First-principles data

1. Ni$_{2}$Co$_{3}$Si$_{10}$ [P$\bar{1}$], copper dopant on a nickel site (Cu$_{Ni}$), 1-in-4 replacement: r²SCAN average DOS within approximately ±0.4 eV of the Fermi level 0.172 states/eV per atom
2. Al$_{3}$NiPd [P3m1], neutral aluminum self-interstitial (Al$_{i}$), periodic cell with 30 atoms: LDA average DOS within approximately ±0.4 eV of the Fermi level 0.229 states/eV per atom
3. Al$_{4}$CuIr [I422]: LDA average DOS within approximately ±0.4 eV of the Fermi level 0.408 states/eV per atom
4. Ga$_{3}$AsSb$_{2}$ [P3m1], neutral arsenic vacancy (V$_{As}$), 24-atom supercell under +3% (0001) biaxial strain ({111} of the parent cubic lattice): PBE (remark: doubtful) average DOS within approximately ±0.4 eV of the Fermi level 0.159 states/eV per atom
5. SnLiSc [F$\bar{4}$3m]: SCAN average DOS within approximately ±0.4 eV of the Fermi level 0.188 states/eV per atom
6. Ni$_{2}$YSi$_{2}$ [I4/mmm], indium dopant on a silicon site (In$_{Si}$), 1-in-10 replacement: PBEsol average DOS within approximately ±0.4 eV of the Fermi level 0.581 states/eV per atom
7. V2Mo8Ge3Si3 [C2], neutral Mo vacancy (9-fold site), 32-atom cell: r²SCAN average DOS within approximately ±0.4 eV of the Fermi level 0.622 states/eV per atom
8. B2 CoFe [Pm-3m], neutral Fe vacancy, 32-atom cell: PW91 (remark: doubtful) average DOS within approximately ±0.4 eV of the Fermi level 0.690 states/eV per atom, electron spin polarization in an energy window around E$_{F}$ -54.11 %
9. C15 V$_{2}$Ta [Fd$\bar{3}$m], neutral vanadium vacancy (Vac$_{V}$), periodic cell with 24 atoms: WC average DOS within approximately ±0.4 eV of the Fermi level 1.185 states/eV per atom
10. ZrS [Pmmn], hafnium dopant on a zirconium site (Hf$_{Zr}$), 25% Hf doping, +1% biaxial strain in the (100) plane: PW91 average DOS within approximately ±0.4 eV of the Fermi level 0.599 states/eV per atom
11. Ti2Nb3N5 [P-6m2], Hf substituting for Ti, 25% Hf: rSCAN average DOS within approximately ±0.4 eV of the Fermi level 0.416 states/eV per atom
12. AgAuNi4Sn4 [Pm]: PBEsol average DOS within approximately ±0.4 eV of the Fermi level 0.360 states/eV per atom